First-principles data

Within DFT (r2SCAN), Ba₂Ag₅BiS₆ [C2/m, #12] is found to have a mean clamped-ion dielectric constant of 7.620 and a mean long-wavelength refractive index of 2.760.